Calculated properties

formula; space group; method; m_e* (DOS) [mₑ]; N_c at 300 K [per cm³]; E_CB2 − E_CB1 [eV]; hole effective mass m_h* [mₑ]; hole density-of-states effective mass [mₑ]; valence band effective density of states N_v at 300 K [per cm³]
Ba3Bi(BO3)3; R-3; DFT-r2SCAN; 4.5; 2.4e+20; 0.36; 8.7; 8.3; 6e+20